At the DFT-PBEsol level, a neutral Au self-interstitial in tetragonal AuSr2Sb in P4/mmm (supercell of 32 atoms) shows a DOS within ~0.4 eV of E_F of 0.326 states/eV per atom.

According to optB88-vdW, tetragonal PbAgCs2Cl6 in I4/m has a DOS within ~0.4 eV of E_F of 0.166 states/eV per atom.

At the r2SCAN+D3(BJ) level, Zn-site Cu (site 1 of 4) in trigonal Zn8Ti3Zr in P3m1 (substitution level 1/24) shows a DOS within ~0.4 eV of E_F of 0.445 states/eV per atom, a degree of spin polarisation around E_F of -5.39 %, a total spin moment per cell of 16.4 Bohr magnetons and a maximum spin magnetic moment on a single atom of 1.422 Bohr magnetons.

At the hybrid DFT (HSE06) level, As-site Ti in cubic silver(I) arsenate in P-43n (substitution level 1/4) shows a DOS within ~0.4 eV of E_F of 0.345 states/eV per atom.

At the r2SCAN+SOC level, Mo substituting for Nb in NbGe2 in P3212 (1 in 9) shows a DOS within ~0.4 eV of E_F of 0.332 states/eV per atom.

At the DFT (LDA) level, orthorhombic In3Pt5 in Pbam shows a DOS within ~0.4 eV of E_F of 0.330 states/eV per atom.

According to PBEsol+SOC, cubic Co6NiTi in Fm-3m has a DOS within ~0.4 eV of E_F of 1.204 states/eV per atom, a maximum spin magnetic moment on a single atom of 1.376 Bohr magnetons and a maximum absolute m_orb over all atomic sites of 0.070 Bohr magnetons.

According to hybrid DFT (HSE06), Sn-site Sb (site 2 of 3) in monoclinic Sn6Pd6Ca in C2/m (substitution level 1/12) has a DOS within ~0.4 eV of E_F of 0.323 states/eV per atom.